DFT results

Measurements on bulk GaP (F-43m) find a band gap of 2.26 eV (approximate). With PBE+D4, we obtain for the (110) surface of zinc-blende GaP in F-43m (11.5 Å film) a calculated band gap of 1.14 eV.

With PBE0@PBE, we obtain for SnGeO4 in Pmn21 a calculated band gap of 3.11 eV.